r²SCAN+rVV10 gives an m-HfO$_{2}$ (110) slab in vacuum (P21/c, 8 cation layers) (H$_{2}$O uptake: 4 per 38 Å² per face) (remark: not checked against measurements) an average surface M–O_3c bond length of 2.07 angstrom, an average q$_{Bader}$ of surface O bound to 3 cations of -1.29 e, an average metal–OH bond length of surface μ_1-OH of 2.13 angstrom, an average q$_{Bader}$ of surface OH bound to 1 cation of -0.69 e, an average bond length of surface OH bridging 2 metal atoms of 2.15 angstrom and an average Bader charge on surface OH groups coordinated to 2 metal atoms of -0.69 e.
r²SCAN+rVV10 gives an m-Hf$_{0.5}$Zr$_{0.5}$O$_{2}$ ($\bar{1}$01) slab in vacuum (P21/c, 8 cation layers) (alternating Hf/Zr layers, coverage of 4 H$_{2}$O per 35 Å² surface cell on each side) (remark: not checked against measurements) an average surface M–O_3c bond length of 2.09 angstrom, an average q$_{Bader}$ of surface O bound to 3 cations of -1.30 e, an average metal–OH bond length of surface μ_1-OH of 2.10 angstrom, an average q$_{Bader}$ of surface OH bound to 1 cation of -0.69 e, an average bond length of surface OH bridging 2 metal atoms of 2.15 angstrom and an average Bader charge on surface OH groups coordinated to 2 metal atoms of -0.69 e.
r²SCAN+rVV10 gives an m-ZrO$_{2}$ ($\bar{1}$11) slab in vacuum (P21/c, 5 cation layers) (H$_{2}$O uptake: 5 per 44 Å² per face) (remark: not checked against measurements) an average surface M–O_3c bond length of 2.13 angstrom, an average q$_{Bader}$ of surface O bound to 3 cations of -1.31 e, an average surface M–O_4c bond length of 2.19 angstrom, an average q$_{Bader}$ of surface O bound to 4 cations of -1.35 e, an average metal–OH bond length of surface μ_1-OH of 2.18 angstrom and an average q$_{Bader}$ of surface OH bound to 1 cation of -0.69 e.